DFT results

| Formula | Symmetry | Method | Calculated minimum direct band gap [eV] |
|---|---|---|---|
| SrV2O6 | P-31m | LDA | 1.638 |